DFT results

compound & symmetry & system & theory & remark & result \\
\hline
Al(111) surface alloy with 25 at.% Ru in the outermost layer & - & - & PBEsol & the added element's arrangement is assumed & WF 4.23 eV \\
FePd(001) surface & P4/mmm, #123 & L10 structure, 18.6 Å slab, relaxed in the 1×1 cell, cut between atomic planes 1.86 Å apart, with Fe outermost on one side and Pd on the other & PBEsol & - & WF (on the side cut with Fe outermost) 4.53 eV; WF (on the side cut with Pd outermost) 4.84 eV \\